Computed values

formula  case  method  remark  change in average atomic-site electrostatic potential from layer 1 to layer 2 (numbered from the bottom up) [mV]  change in average atomic-site electrostatic potential from layer 2 to layer 3 (numbered from the bottom up) [mV]  change in average atomic-site electrostatic potential from layer 3 to layer 4 (numbered from the bottom up) [mV]  change in average atomic-site electrostatic potential from layer 4 to layer 5 (numbered from the bottom up) [mV]
5-layer stack of H-MoTe2 in AbA BcB CaC BcB CaC stacking  sites lettered from the bottom, anions in capitals  optB86b-vdW  not checked against measurements  -46.9  -53.2  49.7  -60.6
MoSe2 5-layer with stacking sequence AbA/BcB/CaC/BcB/CaC  sites lettered from the bottom, anions in capitals  optB86b-vdW  not checked against measurements  -42.1  -49.8  47.5  -58.0